r2SCAN gives NbTaSc2Ge2 (P-4m2) (remark: metallic, and in good metals electrons carry most of the heat) a bulk/shear modulus ratio of 2.48, a compressional wave velocity of 5.06 km s⁻¹, a transverse sound velocity of 2.59 km s⁻¹, an average elastic wave velocity vm of 2.90 km s⁻¹, a Debye temperature θD of 324 K and a lower limit of lattice thermal conductivity of 0.80 W m-1 K-1.
r2SCAN gives ZnCuF4 (I-4) a net magnetic moment μ of 0.17 μB/atom.
r2SCAN predicts that BaSn2F6 (C2/c) has a modulus of rigidity of 12.8 GPa, a modulus of elasticity of 33.5 GPa, a Poisson coefficient of 0.31, a mass per unit volume of 5.20 g/cc, a modulus of hydrostatic compression of 24.3 GPa and an elastic anisotropy (universal index) of 2.8.
r2SCAN gives Zr6C4As (Cmcm) a R at λ = 450 nm of 43 %, a R at λ = 550 nm of 43 %, a R at λ = 633 nm of 44 % and a R at λ = 650 nm of 45 %.
r2SCAN gives Y6AsO12 (R-3) a ⟨q_Bader⟩(Y) of 2.23 e, a ⟨q_Bader⟩(As) of 2.80 e and a ⟨q_Bader⟩(O) of -1.35 e.
r2SCAN predicts that PdAu3In2 (C2/m) has a resistivity–mean free path product along the worst axis of 19.1 ×10⁻¹⁶ Ω m².
r2SCAN gives AlCu2NiSc4 (R-3m) an Al 3p orbital occupancy per atom of 2.8 and an EF-referenced center of mass of the occupied Al 3p partial DOS of -2.26 eV.
r2SCAN predicts that LaNiCuIn5 (Imm2) has a density of states at the Fermi level of 0.37 per eV per atom.
r2SCAN gives BaAu2 (P6/mmm) a λ at the reflectance dip of 420 nm and a reflectivity at the dip wavelength of 28 %.
HSE06 gives CrRb2I5 (Cm) a calculated minimum direct band gap of 1.63 eV and a bandgap calculated with spin–orbit coupling (SOC) of 1.25 eV.
r2SCAN predicts that Nb5Te (Cmmm) has a bandgap calculated with spin–orbit coupling (SOC) of 0.00 eV.
r2SCAN predicts that Cu4Y3As4O2 (I4/mmm) has an average Bader volume per Y atom of 14.3 Å3, an average Bader volume per Cu atom of 13.3 Å3, an average Bader volume per As atom of 23.3 Å3 and an average Bader volume per O atom of 12.9 Å3.